DFT results

rhombohedral NaLi4NBr2(11-20) surface [R-3m] (thickness t = 7.6 Å) was studied in DFT-LDA, where its ionization energy equals 3.8 eV.
Within MACE-MPA-0+D3(BJ) (machine-learned potential), triclinic Re2SSeTe2 [P-1] is found to have a bulk modulus of 81 GPa.
monoclinic Ag6P2Te7S [Pm] was studied in r2SCAN meta-GGA, where its mean nearest-neighbour (NN) separation for sulfur equals 2.073 Å and its mean nearest-neighbour (NN) separation for tellurium equals 2.495 Å.
Ga incorporated on the B sublattice in orthorhombic TiB (titanium monoboride) [Pnma] (Ga doping level: 25%) was studied in HSE06 hybrid DFT, where its density of electronic states g(E) within roughly 0.4 eV on either side of the Fermi level equals 0.393 states/eV per atom.
Within optB86b-vdW+SOC, wolframite-type iron(II) molybdate is found to have a density of electronic states g(E) within roughly 0.4 eV on either side of the Fermi level of 0.514 states/eV per atom, a highest spin moment of any atom of 3.532 Bohr magnetons and a largest orbital moment magnitude on any atom of 0.077 Bohr magnetons.
Within r2SCAN meta-GGA, rhombohedral SrNiCu2(10-10) surface [R-3m] (thickness t = 7.1 Å) is found to have a workfunction of 3.6 eV.
Within PET-OMAD-S+D3(BJ) (machine-learned potential), tetragonal CdHg4Te5(100) surface [I-4m2] (thickness t = 9.2 Å) is found to have a surface formation energy of 0.4 J m⁻².
tetragonal BaSr2Zn [P4mm] was studied in DFT (PBEsol), where its volume equals 41 Å3/atom.
Within BLYP+SOC, the (100) surface of Mg3Y2Co2 [Cmmm] (3.7 Å film) is found to have a magnetic moment per atom of 0.2 μ_B/atom.
monoclinic In2AlGa5As6Sb2 [Pm] (short dopant–dopant distance) was studied in HSE06 hybrid DFT, where its calculated largest Eg near the Fermi energy equals 0.261 eV and its calculated E_LUMO − E_HOMO equals 0.261 eV.
tetragonal LiLuS2(001) surface [I4_1/amd] (thickness t = 8.1 Å) was studied in HSE06 hybrid DFT, where its calculated Eg equals 2.8 eV.
monoclinic Au3In2Bi2(110) surface [C2/m] (thickness t = 12.2 Å) was studied in mBEEF, where its density of electronic states g(E) within roughly 0.2 eV on either side of the Fermi level equals 0.395 states/eV per atom.
Within HSE12s, monoclinic CrFeSb4(110) surface [P2/m] (thickness t = 8.3 Å) is found to have a workfunction of 4.5 eV.
Br incorporated on the Te sublattice (next to 1 Mo and 2 Ta) in triclinic TaMo3Se6Te2 [P1] (1 out of 4) was studied in HSE06+D3(BJ), where its density of electronic states g(E) within roughly 0.4 eV on either side of the Fermi level equals 0.176 states/eV per atom.
Within r2SCAN meta-GGA, hexagonal KAuCl2(11-20) surface [P6_3/mmc] (thickness t = 9.9 Å) is found to have an electron affinity (EA) of 2.3 eV.
A neutral Ag vacancy (site 2 of 4) in Ca3Ag8Ga [Cm] (36-atom cell) was studied in HSE06 hybrid DFT, where its density of electronic states g(E) within roughly 0.4 eV on either side of the Fermi level equals 0.344 states/eV per atom.
Within r2SCANh, Cu incorporated on the Co sublattice in cubic Mn2CoAl [F-43m] (Cu doping level: 12.5%) is found to have a calculated E_LUMO − E_HOMO of 0.000 eV, a M_tot per cell of 66 Bohr magnetons and a highest spin moment of any atom of 3.801 Bohr magnetons.
Within mBEEF, monoclinic Sc4InGaON5 [Cm] (dopants far apart) (remark: doubtful: it includes the strain energy of another functional's geometry) is found to have a pairwise interaction energy ΔE_int (positive = repulsive) of 0.151 eV.
A two-dimensional (2D) nanosheet of rhombohedral HfSeH2 [R-3m] (3 monolayers) was studied in rVV10, where its calculated Eg equals 0.8 eV.
Sn incorporated on the Mg sublattice (next to 4 Mg and 4 Zr) in cubic Mg2ZrRh [F-43m] (1 out of 16) was studied in DFT (PBEsol), where its density of electronic states g(E) within roughly 0.4 eV on either side of the Fermi level equals 0.760 states/eV per atom.
Within r2SCAN+D3(BJ), a neutral S-on-Zr antisite (site 2 of 2) in ZrS2 [C2/m] (36-atom cell) is found to have a calculated largest Eg near the Fermi energy of 1.309 eV and a calculated E_LUMO − E_HOMO of 1.309 eV. In experiments on undoped ZrS2 (P-3m1), the band gap is 1.82 eV.
orthorhombic CsAlH2 [Cmcm] was studied in vdW-DF (remark: doubtful: it includes the strain energy of another functional's geometry), where its ΔHf equals -0.4 eV/atom.
Within r2SCAN meta-GGA, Sb substituting for Si (9-fold site) in La5Si3O [Fmmm] (1 in 12) is found to have a density of electronic states g(E) within roughly 0.4 eV on either side of the Fermi level of 0.777 states/eV per atom.
hexagonal Ta3V2CN4 [P-6m2] was studied in DFT (PBEsol), where its density of electronic states g(E) within roughly 0.4 eV on either side of the Fermi level equals 0.410 states/eV per atom.